Simulation summary

formula	space group	case	functional	remark	result
HfFe2Al	P4/mmm	Zr replacing Hf, 25% Zr	r²SCAN	doubtful: the run may have ended in a false, metastable or unconverged electronic or spin state	unit cell dimension a 4.204 Å; c-axis lattice parameter 3.055 Å; ⟨d⟩ from the doped site to its 8 NNs 2.605 Å; relative change in mean atomic volume 0.593 %
Ge3Se2Te	P2_1/m	(010)-oriented surface, 6.1 Å film	GGA-PBEsol	-	average nearest-neighbor distance 2.531 Å; height difference between the highest and lowest nuclei in the film 4.051 Å; min. internuclear distance 2.322 Å
BaAl2Ge2	I4/mmm	(101)-oriented surface, 16.1 Å film	SevenNet-l3i5 (machine-learned potential)	-	surface energy γ 0.5 J m⁻²
Th2Tl2Au2SeS5	Amm2	-	GGA-PBEsol	doubtful	CBM effective mass 0.67 m0
Co2PtNi2Al5	-	(101) film, about 8 Å thick (on the ordered crystal's own axes), with Si for the outermost Al	GGA-PBEsol	-	net spin moment 0.1 μB/atom
Sn2PtS6	C2/m	sheet, 1 layer	rev-vdW-DF2	-	energy of cleavage 0.3 J m⁻²
ordered GaP0.375As0.625	P2	-	HISS	-	computed widest band gap in the vicinity of the Fermi level 2.294 eV; computed ε(lowest unoccupied) − ε(highest occupied) 2.294 eV
K2B2ZrO6	R-3m	Cs substituting for K, 1 in 8	SevenNet-l3i5 (machine-learned potential)	-	energy of substitution 0.6 eV
Nb2Mn3Al	P63/mmc	-	r²SCAN	-	electronic DOS in a window of about ±0.4 eV centered on the Fermi energy 0.961 states/eV per atom; spin polarization near the Fermi level -6.65 %; Voigt–Reuss–Hill shear modulus 73.42 GPa; VRH Young's modulus 180.6 GPa; single-crystal elastic constant C11 216.0 GPa; single-crystal elastic constant C12 15.07 GPa
ordered In0.6Al0.4P	C2/m	-	LDA	-	ΔHf -0.2 eV/atom
In4Ga3BP8	P2	-	r²SCAN	-	unit cell dimension a 5.541 Å; b lattice parameter 11.18 Å; c-axis lattice parameter 5.566 Å
Sr2SiO4	P21/m	-	r²SCAN	-	computed Eg (direct) 5.280 eV